Computed values

PBEsol predicts that diffusion of the interstitial H in bulk tetragonal WSi2 (remark: the same calculation in r2SCAN missed its lab check) has an activation energy for migration of 0.37 eV.
PBEsol gives diffusion of the substitutional Zr–V_Al complex along the [1$\bar{1}$0]-axis Σ3 (111) symmetric tilt grain boundary of IrAl (CsCl type) (remark: not checked against measurements) a migration energy along [1$\bar{1}$0] of 2.07 eV, a migration energy along [11$\bar{2}$] of 2.07 eV, a lowest-direction migration energy relative to bulk of -1.21 eV and a migration barrier in the easiest direction minus the bulk's, plus the segregation energy of -1.71 eV.
r2SCAN gives diffusion of interstitial Li in Ta$_2$AlC [P6$_3$/mmc] (remark: not checked against measurements) a migration energy in the (001) plane of 0.64 eV, an upper bound on the barrier to 3D long-range migration, E$_m$ of 5.26 eV and a solution energy at the highest saddle point, relative to bulk Li of 2.23 eV.
RPBE on r²SCAN geometries gives vacancy-mediated Pt diffusion in Nb$_2$N [P$\bar{3}$1m] (on Nb's site, paired with a vacancy of Nb) (remark: not checked against measurements; activation energies built on it missed their lab check) a migration energy in the (001) plane of 2.95 eV, an upper bound on the barrier to 3D long-range migration, E$_m$ of 2.96 eV and a highest saddle-point energy for solute jumps, relative to the most stable solute–vacancy pair of 0.78 eV.
RPBE predicts that diffusion of the pair of substitutional Cu and a vacancy on Co sites in bulk fluorite CoSi2 (remark: not checked against measurements) has an activation energy for migration of 2.48 eV.
r2SCAN gives Ca migration by the vacancy mechanism in TiC [Fm-3m] (on Ti's site, paired with a vacancy of Ti) (remark: not checked against measurements; an upper bound; a lower path may be missing; activation energies built on it missed their lab check) an activation energy for migration in three dimensions of 4.62 eV and a highest saddle-point energy for solute jumps, relative to the most stable solute–vacancy pair of 4.27 eV.
optB86b-vdW on r²SCAN geometries gives vacancy-mediated Ni diffusion in MoP [P$\bar{6}$m2] (on P's site, paired with a vacancy of P) (remark: not checked against measurements; an upper bound; activation energies built on it missed their lab check) a migration energy in the (001) plane of 1.82 eV, an upper bound on the barrier to 3D long-range migration, E$_m$ of 3.48 eV and a highest saddle-point energy for solute jumps, relative to the most stable solute–vacancy pair of 0.89 eV.
RPBE predicts that diffusion of the interstitial N along the coincidence interface of tetragonal MoSi2(110) with Ru(0001) (matched at 7:19 surface cells, rotated by 4.2°, Ru strained by 1.6% and 1.3%) (remark: the same calculation in r2SCAN missed its lab check; an idealized interface) has a migration energy along [$\bar{1}$11] of 1.52 eV, a migration energy in the plane, orthogonal to [$\bar{1}$11] of 1.52 eV, a lowest-direction migration energy relative to bulk of 0.65 eV and a migration barrier in the easiest direction minus the bulk's, plus the segregation energy of -1.54 eV.